Computed values

formula & space group & method & mean distance from S to its 4 nearest neighbours [Å] & mean distance from Te to its 4 nearest neighbours [Å] \\
\hline
monoclinic CuHg$_2$GaTe$_3$S & Cm, No. 8 & r2SCAN & 2.471 & 2.728 \\